Calculated properties

yttrium indium oxide (Y3InO6) (R-3) was studied in G0W0 with the Bethe-Salpeter equation (from r2SCAN), where its lowest G₀W₀-BSE excitation energy at Q = 0 equals 5.47 eV and its calculated exciton binding energy included in the optical gap equals 0.41 eV.